Simulation summary

RPBE//r2SCAN+rVV10 gives the etch step *Hf + *NH2 + HI(g) → *Hf-I + NH3(g) (HI turning NH2 into NH3) on aminated monoclinic HfO2(001) with bridging NH2 and OH densities of 3.8 and 3.8 nm⁻² (1.06 nm² slab cell) (remark: not checked against measurements; the surface is metastable, as it has a lower form) a reaction energy (from the separated reactants to the separated products) of -0.53 eV, a reaction energy (from the separated reactants to the separated products, at the best site found) of -0.34 eV and a reaction energy (from the separated reactants to the adsorbed products, before desorption) of -0.77 eV. optB88-vdW//rev-vdW-DF2 gives CH3CH2OH* → CH2CH2OH* + H* on ethylbenzene-precovered Ru(0001) (1.3 molecules/nm²) (1.59 nm² cell, PhEt: ethylbenzene) (remark: not checked against measurements) a reaction energy (each species adsorbed separately) of 0.00 eV. optB88-vdW//rev-vdW-DF2 gives the surface reaction between MoCl5* and BH2* giving MoCl4* and BH2Cl* on molybdenum (321) (remark: this method puts whole depositions too far uphill) a reaction energy (each species adsorbed separately) of 0.27 eV. r2SCAN+rVV10//rev-vdW-DF2 predicts that SiF3I(ads) → SiF2I(ads) + F(ads) on hexagonal MoSi2(10-11) (Si termination) (remark: not checked against measurements) has a reaction energy (each species adsorbed separately) of -0.64 eV. RPBE//rev-vdW-DF2 predicts that the surface reaction TiHCl3* + H* → TiCl3* + H2* on the Al-terminated Al3Ti(110) surface (remark: this method puts whole depositions too far uphill) has a reaction energy (each species adsorbed separately) of 0.37 eV. optB88-vdW//r2SCAN+rVV10 predicts that the reaction O-H* + MoO2Cl2 → O-MoO2Cl* + HCl at a full inhibitor layer of (3-aminopropyl)triethoxysilane (bound by APTES + H* → SiC7H18NO2* + C2H6O; 1.4 per nm²) on amorphous SiO2 surface with an OH density of 4.1 nm⁻² (in-plane cell area 1.45 nm²) (remark: not checked against measurements; one patch of a glass that a learned potential made; the separated products may be too high; the slab has a lower form) has a reaction energy (from the separated reactants to the separated products) of -0.07 eV. r2SCAN+rVV10//rev-vdW-DF2 gives the decomposition of Si3H8* to SiH3SiH2* + SiH3* on Si-terminated CoSi2(111) with an overlayer of 16.1 Si atoms nm⁻² (slab cell with a surface area of 1.12 nm²) (remark: not checked against measurements) a reaction energy (each species adsorbed separately) of -1.39 eV. RPBE//rev-vdW-DF2 predicts that the reaction Rh(cod)* + O* → Rh* + cyclo[CH(O)CH2CH2CHCHCH2CH2CH]* on Rh(211) (cod: 1,5-cyclooctadiene) (remark: this method puts whole depositions too far uphill) has a reaction energy (each species adsorbed separately) of 1.20 eV. r2SCAN+rVV10//rev-vdW-DF2 gives the reaction CH3NCHO* + O* → CH3NCO* + OH* on Cu(111) (remark: not checked against measurements) a reaction energy (each species adsorbed separately) of 0.30 eV. RPBE//rev-vdW-DF2 predicts that Mo(NH2)F4* → Mo(HF)(NH)F3* on the Mo/N-terminated β-Mo2N(001) surface (remark: this method puts whole depositions too far uphill) has a reaction energy (each species adsorbed separately) of 1.08 eV. RPBE//rev-vdW-DF2 gives the reaction Al(CH3)3F* → Al(CH3)3* + F* on Al-terminated γ-TiAl(110) (remark: this method puts whole depositions too far uphill) a reaction energy (each species adsorbed separately) of 0.41 eV. rev-vdW-DF2//r2SCAN+rVV10 predicts that the reaction [C2H3O2]* + WCl5 → Cl* + [C2H3O2]WCl4* at a full inhibitor layer of acetic acid (bound by AcOH + OH* → C2H3O2* + H2O; 5.4 per nm²), less one molecule per cell, on amorphous Al2O3 surface with an OH density of 7.2 nm⁻² (in-plane cell area 1.11 nm²) (remark: not checked against measurements; one patch of a glass that a learned potential made; the reference layer relaxed to a lower form; the slab has a lower form) has a reaction energy (from the separated reactants to the adsorbed products) of -0.25 eV.